Calculated properties

PtAu2Zn3 (space group P4/mmm) / DFT (r2SCAN) / principal component of the electric field gradient at the platinum site 11.6 ×10²¹ V/m² / quadrupole asymmetry parameter for platinum 0.00 / principal component of the electric field gradient at the gold site 8.97 ×10²¹ V/m² / quadrupole asymmetry parameter for gold 0.00 / absolute value of the nuclear quadrupole coupling constant of gold 119 MHz / Au NQR frequency ν_NQR (highest line) 59.3 MHz
Ti₃Fe (space group Cmcm) / r2SCAN + SOC / magnetocrystalline anisotropy constant 0.0011 MJ/m³ / magnetocrystalline anisotropy energy 0.0004 meV per magnetic atom
VCr₃Ir₄ (space group I4/mmm) / r2SCAN + SOC / mL(Ir) with spins along the c direction 0.007 μ_B / orbital contribution to the Ir magnetic moment with spins oriented along the a axis 0.020 μ_B
In₂Ga (space group C2/m) / DFT (r2SCAN) / convex hull distance ΔE_hull 82 meV/atom
Zr₂NiAs₂ (space group P6₃/mmc), mobile holes (h⁺) / r2SCAN + SOC (remark: The undoped crystal's own electrons and holes change the coefficient by 10 μV/K or more up to 10²¹ per cm³ at 300 K, up to 10²¹ at 600 K and up to 10²¹ at 900 K, and the second set's often at heavier doping and lower temperature too. Those values, of which some even have their sign reversed, hang on the overlap, and on giving electrons and holes the same relaxation time. r2SCAN can close a real gap. HSE06 gives these bands no gap) / Seebeck coefficient (1e+21 cm⁻³ doping, 600 K) -6 μV/K
MgFePd₄Ga₂ (space group P4/mmm) / r2SCAN + SOC / magnetocrystalline anisotropy constant 0.17 MJ/m³ / magnetocrystalline anisotropy energy 0.13 meV per magnetic atom
Mn₂Ni₅Sn (space group Pbam) / r2SCAN + SOC / magnetocrystalline anisotropy constant 0.16 MJ/m³ / magnetocrystalline anisotropy energy 0.014 meV per magnetic atom / μ₀H_a 0.32 T / dimensionless magnetic hardness (κ) 0.37 / theoretical (BH)_max 228 kJ/m³
I-42d CaGeN2(001) on P-4m2 InGaP2(001) [zincblende (100)] / r2SCAN+rVV10 / closest atomic contact across the interface 2.18 angstrom
SiO₂(001) (P4₁2₁2) covered by PbSe(100) (Fm-3m) / r2SCAN+rVV10 with HSE06 band edges (remark: this method missed its lab check) / conduction band offset Ec(film) − Ec(substrate) -3.50 eV
BaGeTeO₆ (space group P312), lanthanum-on-barium substitution, in the growth limit that most favours this defect / r2SCAN with HSE06 band edges / formation energy in the +1 charge state with the Fermi level at the valence band maximum -2.60 eV / formation energy in the -1 charge state with the Fermi level at the valence band maximum 6.21 eV
IrMoTe₄ (space group P1) / r2SCAN+rVV10 / convex hull distance ΔE_hull 60 meV/atom / cohesive energy (E_coh) 4.20 eV per atom / density 8.39 g/cm^3 / formation energy with SOC -0.250 eV per atom
Sr₂OsO₅ (space group Pnma) / DFT (r2SCAN) / principal component of the electric field gradient at the osmium site 16.0 ×10²¹ V/m² / quadrupole asymmetry parameter for osmium 0.85 / absolute value of the nuclear quadrupole coupling constant of osmium 332 MHz / Os NQR frequency ν_NQR (highest line) 185 MHz
LaFeIrO₆ (space group P312) / DFT (r2SCAN) / Néel temperature 174 K / T_ord (mean field) 392 K / paramagnetic Curie–Weiss temperature -432 K / magnon bandwidth 55 meV / maximum magnon velocity 7.6 km s⁻¹ / velocity of the slowest spin waves 5.5 km s⁻¹
Ba₂CaC₆O₆N₆ (space group R-3), mobile holes (h⁺) / HSE06 + SOC (remark: The holes are so heavy that they may hop rather than move in bands, which the calculation assumes) / Seebeck coefficient (1e+18 cm⁻³ doping, 900 K) 835 μV/K / Seebeck coefficient (1e+19 cm⁻³ doping, 900 K) 637 μV/K / Seebeck coefficient (1e+20 cm⁻³ doping, 900 K) 438 μV/K / Seebeck coefficient (1e+21 cm⁻³ doping, 900 K) 238 μV/K
SrScIrO₆ (space group P312), iridium-193 Mössbauer spectra / DFT (r2SCAN) / Mössbauer quadrupole splitting of iridium 0.34 mm/s / principal component of the electric field gradient at the iridium site 2.22 ×10²¹ V/m² / quadrupole asymmetry parameter for iridium 0.00
CaAu₂F₈ (space group I422) / DFT (r2SCAN) / principal component of the electric field gradient at the gold site -24.9 ×10²¹ V/m² / quadrupole asymmetry parameter for gold 0.03
Ni₂CuAgN (space group P4/mmm) / DFT (r2SCAN) / C11 338 GPa / C12 152 GPa / C13 123 GPa / C33 276 GPa / C44 57.6 GPa / C66 68.1 GPa
NiAuSb₂ (space group P-3m1) / DFT (r2SCAN) / absolute value of the nuclear quadrupole coupling constant of gold 211 MHz / Au NQR frequency ν_NQR (highest line) 106 MHz
IrGaAl₄ (space group I4₁/amd) / DFT (r2SCAN) / principal component of the electric field gradient at the iridium site 0.40 ×10²¹ V/m² / quadrupole asymmetry parameter for iridium 0.00 / absolute value of the nuclear quadrupole coupling constant of iridium 7.81 MHz / Ir NQR frequency ν_NQR (highest line) 3.90 MHz
Sr₀.₈Mg₀.₂O/GaN insulator-semiconductor interface / r2SCAN with hybrid band edges (remark: a learned potential made the glass; this method failed a lab check: barrier for electrons) / conduction band offset Ec(insulator) − Ec(semiconductor) 1.357 eV
β-gallium(III) oxide, oxygen divacancy / hybrid DFT (HSE06) (remark: v_O–v_O(+4) is lower with its parts further apart) / transition level (+2/+4) above Ev 1.97 eV / transition level (+2/+4) below Ec 2.23 eV
Sr2AuZn3Ge4 (space group P-4m2) / DFT (r2SCAN) / absolute value of the nuclear quadrupole coupling constant of gold 93.0 MHz / Au NQR frequency ν_NQR (highest line) 46.5 MHz
Bi₂Te₃(0001) (R-3m) covered by CaI₂(0001) (P-3m1) / r2SCAN+rVV10 with HSE06 band edges / valence band offset Ev(film) − Ev(substrate) -1.58 eV / conduction band offset Ec(film) − Ec(substrate) 2.61 eV
La3IrAl3Sn2 (space group P-62m) / DFT (r2SCAN) / quadrupole asymmetry parameter for lanthanum 0.17 / principal component of the electric field gradient at the iridium site 2.14 ×10²¹ V/m² / quadrupole asymmetry parameter for iridium 0.00
Na₄Au₂BiP (space group Amm2), gold-197 Mössbauer spectra / DFT (r2SCAN) / Mössbauer quadrupole splitting of gold -4.70 mm/s / principal component of the electric field gradient at the gold site -42.5 ×10²¹ V/m² / quadrupole asymmetry parameter for gold 0.51
HgIn2TeS3 (space group P1) / r2SCAN+rVV10 / principal component of the electric field gradient at the mercury site -9.44 ×10²¹ V/m² / quadrupole asymmetry parameter for mercury 0.22 / absolute value of the nuclear quadrupole coupling constant of mercury 88.3 MHz / Hg NQR frequency ν_NQR (highest line) 44.5 MHz
La₂Zr₂O₇ (lanthanum zirconate) (space group C2/m), niobium-on-zirconium substitution, in the growth limit that most favours this defect / r2SCAN with HSE06 band edges / formation energy in the +1 charge state with the Fermi level at the valence band maximum -3.84 eV / formation energy in the 0 charge state with the Fermi level at the valence band maximum 0.89 eV / formation energy in the -1 charge state with the Fermi level at the valence band maximum 6.22 eV
MnPtZn (space group Imm2) / DFT (r2SCAN) / principal component of the electric field gradient at the platinum site 11.2 ×10²¹ V/m² / quadrupole asymmetry parameter for platinum 0.13
La4AuGaN (space group Cmcm) / DFT (r2SCAN) / principal component of the electric field gradient at the gold site 40.3 ×10²¹ V/m² / quadrupole asymmetry parameter for gold 0.02 / absolute value of the nuclear quadrupole coupling constant of gold 534 MHz / Au NQR frequency ν_NQR (highest line) 267 MHz
Ni₃S₂(10-11) (R32) on KMgH₃(100) (Pm-3m) / r2SCAN+rVV10 with HSE06 band edges (remark: this method failed a lab check: a barrier's change between two metals on one substrate) / n-type Schottky barrier 1.68 eV / p-type Schottky barrier 1.93 eV
TiRuGa (space group I4mm) / r2SCAN + SOC / mL(Ti) with spins along the c direction -0.018 μ_B / mL(Ru) with spins along the c direction 0.017 μ_B / orbital contribution to the Ru magnetic moment with spins oriented along the a axis 0.012 μ_B
PtTiO₄ (space group I4₁md) / DFT (r2SCAN) / rms atomic displacement of platinum per Cartesian direction at 298 K 0.047 angstrom / rms atomic displacement of titanium per Cartesian direction at 298 K 0.070 angstrom / rms atomic displacement of oxygen per Cartesian direction at 298 K 0.072 angstrom